Within PBE, tetragonal SnAgIn2 [#123] is found to have a volume of 24.5 Å³ per atom.
Ca_La (site 1 of 3) in monoclinic La3Cs3Si2I4 [#9] (1 in 6) was studied in r²SCAN, where its computed widest gap near the Fermi level equals 0.609 eV and its computed gap between filled and empty levels equals 0.125 eV.
Within r²SCAN+D4, a 2D form of Bi2Sb2SeTe5 is found to have an ionization potential of 5.24 eV.
Neutral Cu_Ru in rhombohedral Al4CuRu [#166] (24-atom cell, from the pure elements) was studied in r²SCAN, where its formation energy equals 0.53 eV.
trigonal AlGa2Sb3(11-20) [#156] (8.6 Å film) was studied in HSE06@PBE, where its computed smallest direct gap equals 1.614 eV.
Sn_In in cubic In4Sb3As [#215] (12.5% Sn) was studied in r²SCAN, where its lattice constant a equals 6.485 Å, its mean distance from the doped site to its 4 nearest neighbours equals 2.837 Å and its change in volume per atom equals 1.650 %.
A 2D form of orthorhombic Cr3InO4Cl4 [#42] (1 layer) was studied in rev-vdW-DF2, where its mean electron effective mass equals 1.00 electron masses.
Within MACE-MPA-0 (machine-learned potential), Ga_Al in trigonal Al2Ti4CN [#164] (1 in 8) is found to have a substitution energy of -0.18 eV.